DFT results

Crystal	Case	Method	Remark	Arrhenius activation energy of the reaction from the adsorbed state (250 °C) [eV]	Log10 of the rate constant of the reaction from the adsorbed state in s⁻¹ (250 °C)	Log10 of the reverse rate constant in s⁻¹ (250 °C)	Log10 of the reaction probability per collision (250 °C)
non-crystalline HfO2 with 6.7 surface OH groups per square nanometer	reaction O-H* + HfCl4 → O-HfCl3* + HCl at a full inhibitor layer of pinacolborane (bound by HBpin + H* → BC6H12O2* + H2; 3.3 per nm²), less one molecule per cell,, lateral cell area 1.19 nm², under 10 Pa of gas	transition-state theory on HSE06-D3(BJ)//r2SCAN+rVV10	not checked against measurements; from a constrained structure, not a true saddle; one patch of a glass that a learned potential made; the rate leaves out the wait in a deeper state, so may be far too fast; the top may be a constrained point on the way into the layer; with estimated vibrations	0.03	12.2	7.3	0.0